Computed values

In4AlP4As (space group I-4m2) / r2SCAN / lowest optical phonon frequency at Γ (imaginary shown as negative) 50.06 cm-1
BiCsF6Tl2 (space group R3, #146) / PBEsol / lowest optical phonon frequency at Γ (imaginary shown as negative) 45.47 cm-1 / ε_∞ (isotropic average) 2.922 / isotropically averaged refractive index n(λ → ∞) 1.709 / birefringence (n_e − n_o) -0.024
CaIrLa2 (space group R-3m, #166) / PET-OMat-S (machine-learned potential) / lowest optical phonon frequency at Γ (imaginary shown as negative) 50.62 cm-1
Pb3Si2C3 (space group Fmm2) / r2SCAN / lowest optical phonon frequency at Γ (imaginary shown as negative) -167.7 cm-1
AsBi3Co4La2 (space group Amm2, #38) / r2SCAN / lowest optical phonon frequency at Γ (imaginary shown as negative) 17.92 cm-1
Ni2GeO4 (space group Fd-3m) / rigid-ion Morse (force field) / lowest optical phonon frequency at Γ (imaginary shown as negative) 160.3 cm-1
Cd3MgTe4 (space group Pmm2, #25), shear strain of +3.6% between the [001] and [010] directions / PET-OMat-S (machine-learned potential) / lowest optical phonon frequency at Γ (imaginary shown as negative) 33.20 cm-1
B3Ca5FO9 (space group Cm, #8), at 8 GPa / PBEsol / lowest optical phonon frequency at Γ (imaginary shown as negative) -33.40 cm-1 / ε_∞ (isotropic average) 3.062 / isotropically averaged refractive index n(λ → ∞) 1.750
Al2Co2Si (space group P-3m1, #164) / PBEsol / lowest optical phonon frequency at Γ (imaginary shown as negative) 229.4 cm-1
AgF6Ti (space group P-1, #2), ε_biax = +1.5% in the (001) plane / PBEsol / lowest optical phonon frequency at Γ (imaginary shown as negative) 65.99 cm-1
Ge12Si3Sn (space group P3m1, #156), ε_biax = -3% in the (0001) plane / PET-MAD-S 1.6 (machine-learned potential) / lowest optical phonon frequency at Γ (imaginary shown as negative) 27.23 cm-1
HfO3Sr (space group Cmcm, #63), ε_biax = +2% in the (001) plane / PBEsol / lowest optical phonon frequency at Γ (imaginary shown as negative) -75.79 cm-1 / ε_∞ (isotropic average) 4.476 / isotropically averaged refractive index n(λ → ∞) 2.116